Crystal & Symmetry & System & Theory & V$_{zz}$(Al) [10²¹ V/m²] & Aluminum quadrupole asymmetry parameter & ²⁷Al nuclear quadrupole coupling constant C$_{Q}$ [MHz] & Highest ²⁷Al NQR frequency [MHz] \\
\hline
Al$_{3}$Sm$_{5}$BaSi$_{9}$ON$_{20}$ & P1, No. 1 & element: Al & r²SCAN & 4.14 & 0.42 & 14.67 & 4.26 \\